First-principles data

Formula & Symmetry & Theory & Calculated E$_g$ [eV] & measured \\
\hline
K$_2$TiN$_2$ & #72 & r²SCAN & 2.04 & - \\
Zn4PS2Br & I-4 & HSE & 2.91 & - \\
HfGe$_4$O$_{10}$ & #60 & HSE & 4.99 & - \\
Sb4TeSe5 & Cm & G0W0 with spin-orbit coupling & 0.74 & - \\
KS$_9$ & #5 & r2SCAN+rVV10 & 1.72 & - \\
Pd2PtSe3 & P42/mbc & HSE & 0.96 & - \\
Zn2SnSe4 & I-4 & r2SCAN+rVV10 & 1.25 & - \\
TiSi$_2$O$_6$ & #5 & r²SCAN & 4.80 & - \\
MgHg$_2$Cd$_8$RuS$_{12}$ & #1 & HSE & 1.45 & - \\
Cu2ReCl6 & R-3 & r2SCAN+rVV10 & 0.97 & - \\
CuZr$_2$N$_3$ & #166 & HSE & 2.36 & - \\
Ti2S3 & C2/m & r²SCAN & 0.00 & - \\
RaBa3SrO(O2)4 & I4mm & HSE & 3.38 & - \\
Mn$_2$Rh$_2$Sb & #164 & r²SCAN & 0.00 & - \\
TlI-type SnS & - & HSE06+D3 & 0.32 & SnS (phase not stated): band gap 1.1 eV (indirect, bulk) \\
AlTcSi$_{23}$O$_{47}$ & #1 & HSE & 2.81 & - \\
CdZn$_2$BeTe$_4$ & #121 & HSE & 2.51 & - \\
CeTe$_2$I$_2$ & #12 & HSE & 0.63 & - \\
Sb(N$_3$)$_3$ & #2 & HSE & 3.27 & - \\
Ca2PbF6 & I4/mmm & r2SCAN+rVV10 & 4.98 & - \\
Sc$_{14}$Al$_5$Hf$_2$N$_{12}$ & #51 & r²SCAN & 0.00 & - \\
SrPtO3 & Pnma & HSE & 3.63 & - \\
Sc$_2$V$_6$O$_9$ & #12 & HSE & 2.50 & - \\
Li$_4$Ca$_3$Ge$_2$N$_6$ & #12 & HSE & 3.93 & - \\